According to HISS, H-decorated O vacancy near the interface of amorphous Al2O3 on amorphous InGa3Zn2O8 (1.2 angstroms inside the Al2O3 (amorphous) from interface 1) (remark: one site in one model; one charge is only metastable; the same calculation in HSE06 missed its lab check) has a transition level above valence band of amorphous InGa3Zn2O8 (+1/0) of 5.38 eV, a transition level above valence band of amorphous InGa3Zn2O8 (+1/-1) of 4.74 eV and a transition level above valence band of amorphous InGa3Zn2O8 (0/-1) of 4.10 eV.